compound	symmetry	method	electron effective mass [m_e]
CaV₂(PO₄)₂	#15	r²SCAN+U	1.40